First-principles data

Within DFT-LDA, CdSnO$_{3}$ (P2$_{1}$/m, No. 11) (remark: doubtful: it includes the strain energy of another functional's geometry) is found to have a formation energy of -1.62 eV/atom.
Within DFT (PBEsol), the (10$\bar{1}$0) face of AlTiSiN (P6$_{3}$mc, No. 186) (7.4 Å slab) (remark: doubtful: the cells may differ in a second way, such as a distortion that only some of them made, so their differences needn't come from the stated change) is found to have a density of states within about 0.2 eV of the Fermi level of 0.649 states/eV per atom.
Within r2SCAN meta-GGA, Co$_\text{Ni}$ in Ba$_{6}$NiCu (P$\bar{3}$1c, No. 163) (site fraction 1/4) is found to have a density of states within about 0.4 eV of the Fermi level of 0.936 states/eV per atom.
Within DFT-LDA, Al$_\text{Pb}$ in α-PbO$_{2}$ (Pbcn, No. 60) (site fraction 1/8) is found to have a calculated gap between filled and empty levels of 0.000 eV.
Ti$_{4}$CoCu$_{3}$ (I4mm, No. 107) was studied in r2SCAN meta-GGA, where its density of states within about 0.4 eV of the Fermi level equals 0.890 states/eV per atom.
Ga2Al3PSb2As2 (C2) was studied in LAK, where its mean electron effective mass equals 0.20 m_e.
The (110) surface of V3Rh2Pt (P4/mmm) (7.6 Å film) was studied in HSE06 hybrid DFT, where its calculated band gap equals 0.00 eV.
Within PET-OMat-S (machine-learned potential), Li$_\text{Hg}$ (site 1 of 2) in Hg$_{2}$ZnTe$_{3}$ (P3m1, No. 156) (site fraction 1/8) is found to have a substitution energy of -1.08 eV.
Si$_\text{Sn}$ in Ta$_{3}$Sn (Pm$\bar{3}$n, No. 223) (site fraction 1/8) was studied in optB88-vdW, where its density of states within about 0.4 eV of the Fermi level equals 0.962 states/eV per atom.
Within DFT-LDA, S$_\text{As}^{0}$ in NpAsS (P4/nmm, No. 129) (24-atom simulation cell) is found to have a density of states within about 0.4 eV of the Fermi level of 1.804 states/eV per atom, a spin polarisation near the Fermi level of 86.14 % and a largest spin moment on one atom of 3.219 μB.
Within rMS-RPBEl, Bi$_\text{Sn}$ (4-fold site) in Ca$_{2}$Rh$_{4}$GaSn$_{3}$ (C222, No. 21) (site fraction 1/9) is found to have a density of states within about 0.4 eV of the Fermi level of 0.479 states/eV per atom.
Within DFT (PBEsol), Ba$_{3}$SrAg (Pm$\bar{3}$m, No. 221) is found to have a density of states within about 0.4 eV of the Fermi level of 1.224 states/eV per atom, a shear modulus (Hill average) of 8.01 GPa, a Young's modulus (Hill average) of 20.32 GPa, an elastic constant C11 of 28.11 GPa, an elastic constant C12 of 7.86 GPa and an elastic constant C44 of 6.85 GPa.
The (110) face of ZrAu (P4/mmm, No. 123) (10.7 Å slab) was studied in HSE06 hybrid DFT, where its work function equals 3.76 eV.
The (100) face of MgSeO$_{4}$ (I$\bar{4}$, No. 82) (5.4 Å slab) was studied in HSE06 hybrid DFT (remark: doubtful: it includes the strain energy of another functional's geometry), where its surface energy equals 0.42 J/m2.
Within r2SCAN+rVV10, La2GeS5 (Pbam) is found to have a formation energy of -1.76 eV/atom.
A thin (10$\bar{1}$1)-oriented layer of Fe$_{3}$SnGe (thickness t ≈ 8 Å (ordered-cell indices), Ru substitution at the outermost Fe sites) was studied in DFT (PBEsol), where its net magnetic moment equals 0.97 μB/atom.
Within DFT-LDA, Br$_\text{Se}$ in a sheet of NiSe$_{2}$ (5.56% Br substitution) is found to have a net spin moment of the cell of 0.999 μB and a largest spin moment on one atom of 0.182 μB.
NbRh (P2/m, No. 10) was studied in DFT (PBEsol), where its density of states within about 0.4 eV of the Fermi level equals 0.954 states/eV per atom.
Within r2SCAN+SOC, the (100) face of Pt$_{4}$Cu$_{5}$Al (P$\bar{1}$, No. 2) (8.4 Å slab) is found to have a calculated band gap of 0.00 eV.
The (10$\bar{1}$0) face of WTiC$_{2}$ (P31m, No. 157) (14.8 Å slab) was studied in HSE06 hybrid DFT, where its work function equals 5.04 eV.
Vac$_\text{C}^{0}$ (next to 5 Ti and 1 V) in Ti$_{2}$VC$_{2}$ (C2/m, No. 12) (30-atom simulation cell) was studied in HSEsol (remark: doubtful: the average over energy may be far from the value at the Fermi level itself, and can even change the other way), where its density of states within about 0.4 eV of the Fermi level equals 0.420 states/eV per atom.
Sr$_\text{Gd}$ in Gd$_{2}$Ti$_{2}$O$_{7}$ pyrochlore (site fraction 1/8) was studied in DFT (PBEsol), where its substitution energy equals 3.55 eV.
V$_\text{Yb}^{0}$ in anti-Th3P4-type Yb$_{4}$As$_{3}$ (28-atom supercell, As-rich conditions) was studied in r2SCAN meta-GGA, where its formation energy equals 1.90 eV.
Within HSE06 hybrid DFT, SrPb$_{2}$I$_{2}$Br$_{4}$ (Pm, No. 6) (remark: doubtful: it includes the strain energy of another functional's geometry) is found to have a formation energy of -1.36 eV/atom.